{"compound": "fluorinated (111)-oriented slab of bixbyite In₂O₃ with 3.4 × 10¹⁴ fluorine atoms per cm²", "system": "reaction In* + 3 F* + 2 Zn(C2H5)2(g) → In vacancy + InF(C2H5)2(g) + 2 ZnF(C2H5)(g) at a top In atom (originally bonded to 3 O and 3 F), in-plane supercell area: 1.78 nm2", "method": "rev-vdW-DF2//r2SCAN+rVV10", "remark": "r2SCAN+rVV10 missed its lab check on which materials etch", "energy of the overall reaction per atom removed [eV]": 4.29}
{"compound": "amorphous Al₂O₃ with 7.2 F/nm²", "system": "reaction Al* + 3 F* + 3 HNMe2(g) → Al vacancy + Al(NMe2)3(g) + 3 HF(g) at a top Al atom (originally bonded to 2 O and 2 F), in-plane supercell area: 1.11 nm2", "method": "rev-vdW-DF2//r2SCAN+rVV10", "remark": "r2SCAN+rVV10 missed its lab check on which materials etch; one patch of a glass that a learned potential made; the surface is metastable, as it has a lower form", "energy of the overall reaction per atom removed [eV]": 5.78}
{"compound": "amorphous AlOF (a-AlOF)", "system": "reaction Al* + 3 F* + CO(g) → Al vacancy + AlF3(CO)(g) at a top Al atom (originally bonded to 4 F and 2 O), surface: rebuilt, cell area: 1.39 nm²", "method": "r2SCAN+rVV10", "remark": "not checked against measurements; one site of one small amorphous model", "energy of the overall reaction per atom removed [eV]": 4.84}
{"compound": "bulk solid phase of CoCl₂", "space_group": "R-3m", "system": "etch reaction CoCl2(s) + 2 H(Me2amd)(g) → Co(Me2amd)2(g) + 2 HCl(g) (Me2amd = N,N'-dimethylacetamidinate)", "method": "ωB97M-V//r2SCAN+rVV10", "remark": "only r2SCAN+rVV10 has a lab check's verdict; another spin state is close in energy", "energy of the overall reaction per atom removed [eV]": 3.34}
{"compound": "bulk solid phase of InF₃", "space_group": "R-3c", "system": "etch reaction InF3(s) + Hacac(g) → InF2(acac)(g) + HF(g)", "method": "r2SCAN+rVV10", "energy of the overall reaction per atom removed [eV]": 2.72}
{"compound": "bulk ZrF4", "space_group": "C2/c", "system": "etch reaction ZrF4(s) + 4 NH3(g) → Zr(NH2)4(g) + 4 HF(g)", "method": "r2SCAN+rVV10", "energy of the overall reaction per atom removed [eV]": 7.89}
{"compound": "bulk solid phase of ZnO", "space_group": "P63mc", "system": "etch reaction ZnO(s) + 2 H(Me2amd)(g) → Zn(Me2amd)2(g) + H2O(g) (Me2amd = N,N'-dimethylacetamidinate)", "method": "RPBE//r2SCAN+rVV10", "remark": "only r2SCAN+rVV10 has a lab check's verdict", "energy of the overall reaction per atom removed [eV]": 0.70}
{"compound": "amorphous HfF₄ (a-HfF₄)", "system": "reaction Hf* + 4 F* + Ga(NMe2)3(g) → Hf vacancy + HfF3(NMe2)(g) + GaF(NMe2)2(g) at a top Hf atom (originally bonded to 6 F), in-plane supercell area: 1.39 nm2", "method": "HSE06-D3(BJ)//r2SCAN+rVV10", "remark": "r2SCAN+rVV10 missed its lab check on which materials etch; one site of one small amorphous model", "energy of the overall reaction per atom removed [eV]": 3.08}
{"compound": "chlorinated monoclinic HfO2(-111), with 9.2 Cl per nm²", "system": "reaction Hf* + 4 Cl* + Htfac(g) → Hf vacancy + HfCl3(tfac)(g) + HCl(g) (tfac = trifluoroacetylacetonate) at a top Hf atom (originally bonded to 4 O and 3 Cl), 1.31 nm² cell", "method": "r2SCAN+rVV10", "remark": "this method missed its lab check on which materials etch; includes the strain of a crowded layer; may include a rearrangement of the surface", "energy of the overall reaction per atom removed [eV]": 1.22}
{"compound": "bulk solid phase of AlF₃", "space_group": "R-3c", "system": "etch reaction AlF3(s) + CO(g) → AlF3(CO)(g)", "method": "RPBE//r2SCAN+rVV10", "remark": "only r2SCAN+rVV10 has a lab check's verdict", "energy of the overall reaction per atom removed [eV]": 1.30}
{"compound": "clean β-Ga₂O₃(010)", "system": "reaction Ga* + 3 HCl(g) + CO(g) → Ga vacancy holding 3 H + GaCl3(CO)(g) at a top Ga atom (originally bonded to 3 O), in-plane supercell area: 1.37 nm2", "method": "rev-vdW-DF2//r2SCAN+rVV10", "remark": "not checked against measurements; the surface is metastable, as it has a lower form", "energy of the overall reaction per atom removed [eV]": -4.03}
{"compound": "YF₃(010) facet", "system": "reaction Y* + 3 F* + 2 HCl(g) → Y vacancy + YFCl2(g) + 2 HF(g) at a top Y atom (originally bonded to 8 F), in-plane supercell area: 1.66 nm2", "method": "RPBE//r2SCAN+rVV10", "remark": "r2SCAN+rVV10 missed its lab check on which materials etch", "energy of the overall reaction per atom removed [eV]": 3.65}
{"compound": "fluorinated m-ZrO₂(1̄11), F areal density 18.0 × 10¹⁴ cm⁻²", "system": "reaction Zr* + 4 F* + 3 Sn(acac)2(g) → Zr vacancy + ZrF(acac)3(g) + 3 SnF(acac)(g) at a top Zr atom (originally bonded to already come out onto the surface, 6.4 Å from its site, and has 6 F), surface: rebuilt, cell area: 1.33 nm²", "method": "HSE06-D3(BJ)//r2SCAN+rVV10", "remark": "r2SCAN+rVV10 missed its lab check on which materials etch; the surface has many rebuilt forms, and lower ones may exist; the surface is metastable, as it has a lower form", "energy of the overall reaction per atom removed [eV]": 1.63}
{"compound": "(100) HfF₄ with one additional HfF₄ unit", "system": "reaction Hf* + 4 F* + 3 CH4(g) → HfF(CH3)3(g) + 3 HF(g) at the added Hf atom (originally bonded to 6 F), in-plane supercell area: 1.52 nm2", "method": "RPBE//r2SCAN+rVV10", "remark": "r2SCAN+rVV10 missed its lab check on which materials etch", "energy of the overall reaction per atom removed [eV]": 6.89}
{"compound": "Ru(0001) with an adatom", "system": "reaction Ru* + 2 HCl(g) + 3 CO(g) → RuCl2(CO)3(g) + H2(g) at the added Ru atom (originally bonded to 3 Ru), 1.57 nm² cell", "method": "r2SCAN+rVV10", "remark": "not checked against measurements", "energy of the overall reaction per atom removed [eV]": -4.16}
{"compound": "CuCl₂(001) facet", "system": "reaction Cu* + 2 Cl* + DME(g) → Cu vacancy + CuCl2(DME)(g) (DME = 1,2-dimethoxyethane) at a top Cu atom (originally bonded to 4 Cl), in-plane supercell area: 1.67 nm2", "method": "RPBE//r2SCAN+rVV10", "remark": "not checked against measurements; a lower magnetic state may exist; its electronic state is in doubt", "energy of the overall reaction per atom removed [eV]": 1.02}
{"compound": "bulk solid phase of ZnF₂", "space_group": "P42/mnm", "system": "etch reaction ZnF2(s) + 2 HNMe2(g) → Zn(NMe2)2(g) + 2 HF(g)", "method": "ωB97M-V//r2SCAN+rVV10", "remark": "only r2SCAN+rVV10 has a lab check's verdict", "energy of the overall reaction per atom removed [eV]": 3.99}
{"compound": "MgF₂(110) facet", "system": "reaction Mg* + 2 F* + 2 CH4(g) → Mg vacancy + Mg(CH3)2(g) + 2 HF(g) at a top Mg atom (originally bonded to 5 F), in-plane supercell area: 1.58 nm2", "method": "ωB97M-V//r2SCAN+rVV10", "remark": "r2SCAN+rVV10 missed its lab check on which materials etch", "energy of the overall reaction per atom removed [eV]": 10.07}
{"compound": "bulk solid phase of NiCl₂", "space_group": "R-3m", "system": "etch reaction NiCl2(s) + 2 CH3CN(g) → NiCl2(CH3CN)2(g)", "method": "r2SCAN+rVV10", "remark": "another spin state is close in energy", "energy of the overall reaction per atom removed [eV]": 0.83}
{"compound": "bulk solid phase of GaF₃", "space_group": "R-3c", "system": "etch reaction GaF3(s) + HI(g) → GaF2I(g) + HF(g)", "method": "r2SCAN+rVV10", "energy of the overall reaction per atom removed [eV]": 2.28}
{"compound": "Mo(110) with an adatom", "system": "reaction Mo* + 2 HCOOH(g) → Mo(HCOO)2(g) + H2(g) at the added Mo atom (originally bonded to 4 Mo), 1.75 nm² cell", "method": "rev-vdW-DF2//r2SCAN+rVV10", "remark": "not checked against measurements", "energy of the overall reaction per atom removed [eV]": 1.90}
{"compound": "bulk solid phase of CaO", "space_group": "Fm-3m", "system": "etch reaction CaO(s) + 2 H(Me2amd)(g) → Ca(Me2amd)2(g) + H2O(g) (Me2amd = N,N'-dimethylacetamidinate)", "method": "HSE06-D3(BJ)//r2SCAN+rVV10", "remark": "only r2SCAN+rVV10 has a lab check's verdict", "energy of the overall reaction per atom removed [eV]": 2.18}
{"compound": "bare bixbyite Y2O3(111)", "system": "reaction Y* + 3 HCl(g) + 2 CO(g) → Y vacancy holding 3 H + YCl3(CO)2(g) at a top Y atom (originally bonded to 5 O), 1.94 nm² cell", "method": "HSE06-D3(BJ)//r2SCAN+rVV10", "remark": "not checked against measurements", "energy of the overall reaction per atom removed [eV]": -1.35}